## SiH2(NH2)–NHSiH3 + HF/H3O⁺ reaction in water (Si–N cleavage, cluster model of H-rich nitride or polysilazane), 1 M pre-complexed etchant, +3 explicit H2O, associative route
DLPNO-CCSD(T)/CBS//B3LYP-D4 plus ωB97M-V/SMD solvation results
remark: this method missed its lab check; in ωB97M-V/SMD it lies below a neighboring minimum, so is no barrier from that side
ΔG(TS4) vs. separated reactants (H transfer, 25 °C): -72.4 kJ/mol

## cleavage of hydrogen from surface-bound CH3CH2CH2CH3, with CH3CH2CH2CH2 and H both staying adsorbed, on NbSi2(10-12) terminated by silicon
harmonic transition-state theory on optB88-vdW//rev-vdW-DF2 results
remark: the same calculation in rev-vdW-DF2 missed its lab check on barriers; the surface itself rearranges
log10 of the forward rate constant in s⁻¹ at 200 °C: -0.7
log10 of the forward rate constant in s⁻¹ at 300 °C: 1.5
log10 of the forward rate constant in s⁻¹ at 400 °C: 3.0
log₁₀(k_−1/s⁻¹), reverse step, per site with θ = 1 for each reacting adsorbate, T = 300 °C: 0.2
log10 γ at 300 °C, γ = reaction probability per gas-surface collision: -9.9

## clean W(110), reaction [C3H8N]* + HfCp(NMe2)3 → NMe2* + [C3H8N]Hf(C5H5)(NMe2)2* (HfCp(NMe2)3 = (cyclopentadienyl)tris(dimethylamido)hafnium) at a full inhibitor layer of trimethylamine (bound by NMe3 → C3H8N* + ½ H2; 3.4 per nm²), less one molecule per cell,, 1.48 nm² periodic slab model
r2SCAN+rVV10 results
remark: not checked against measurements
transition-state energy relative to the separated reactants: 1.83 eV
surface reaction barrier starting from the adsorbed state: 2.90 eV

## gaseous ZrCl2(OMe)⁻, singlet, anion of: dichloro(methoxo)zirconium
ωB97X-D3(BJ) results
zero-point energy EZP: 1.168 eV
harmonic frequency of the softest vibrational mode: 29 1/cm
largest harmonic wavenumber: 3051 1/cm

## 4H-SiC [P6_3mc, No. 186], sodium substituting for silicon, 4H polytype, quasi-cubic Si site, charge q = 0, spin moment 3 μB
PBEsol (partly with r2SCAN force constants) + T-matrix results
remark: not checked against measurements; leaves out scattering by the defect's spin or reorientation; the change in the bonds probably reaches beyond the atoms calculated; from a small supercell, whose images affect the defect strongly
resonance frequency for phonon scattering: 4.9 THz

## amorphous indium gallium zinc oxide with an atomic ratio of In:Ga:Zn = 3:1:2, O atom (bonded to 2 In, 1 Ga and 1 Zn; 2.93 Å from the defect) at an O vacancy holding one H (charge +1; as H on metal; the missing O was bonded to 3 In; nearest metals In at 2.1 Å, In at 2.2 Å, In at 2.6 Å, Zn at 3.3 Å and Zn at 3.5 Å)
HSE06 on r2SCAN geometries results
remark: such values missed their lab check; a learned potential made the glass
C_Q (e²qQ/h) of ¹⁷O: -2.05 MHz

## monoclinic InGaZnO4 [P2/m, No. 10], gallium vacancy, Ga and Zn ordered in rows, charge -3, atom: Zn with 5 O at 1.96 to 2.09 Å, 3.0 Å from the defect
PBEsol ΔSCF on r2SCAN geometries results
remark: such values missed their lab check, which had only other elements
ΔEB(Zn 2p) relative to the perfect crystal: -1.27 eV

## rs-AlN with 12.5 cation% Ca and 12.5 cation% Hf, zero external stress, random alloy modelled by one Al36Ca6Hf6N48 SQS
HSE06 on r2SCAN+rVV10 geometries results
remark: this method missed its lab check
calculated Eg (counting any defect levels): 2.8 eV